PBEsol predicts that a neutral vacant silicon site (site 1 of 2) in NaPd₃Si₂ (No. 44) (36-atom cell, from the pure elements) has an E_form of 2.2 eV.

LDA gives a neutral selenium antisite on the copper site in CsCuZnSe₂ (No. 67) (30-atom cell, from the pure elements) (remark: doubtful: it includes the strain energy of another functional's geometry) an E_form of -0.1 eV.